First-principles data

| crystal | symmetry | theory | long-wavelength index of refraction | high-frequency relative permittivity | optical constant n at 589 nm | long-wavelength birefringence | birefringence at a wavelength of 589 nm | Abbe number |
|---|---|---|---|---|---|---|---|---|
| C<sub>8</sub>H<sub>8</sub>OS<sub>2</sub> | P2<sub>1</sub>, #4 | r²SCAN+rVV10 shifted to the HSE06 gap | 1.88 | 3.53 | 1.93 | 0.225 | 0.253 | 24 |
| K<sub>2</sub>NiCl<sub>4</sub> | I4/mmm, #139 | r²SCAN+U+rVV10 shifted to the HSE06 gap | 1.72 | 2.96 | 1.75 | 0.024 | 0.033 | 28 |